{"compound": "Mg2HgCdS4", "space_group": "I-42m, tetragonal", "method": "r2SCAN", "occupation n_5d per Hg atom": 10, "centre of gravity of the occupied Hg 5d states with respect to the top of the valence band [eV]": -5.79, "occupation n_4d per Cd atom": 10, "centre of gravity of the occupied Cd 4d states with respect to the top of the valence band [eV]": -7.37, "occupation n_3p per S atom": 5.3, "centre of gravity of the occupied S 3p states with respect to the top of the valence band [eV]": -1.81}
{"compound": "MnInO3", "space_group": "P2_1/m, monoclinic", "method": "r2SCAN+U", "occupation n_2p per O atom": 5.0, "centre of gravity of the occupied O 2p states with respect to the top of the valence band [eV]": -2.80}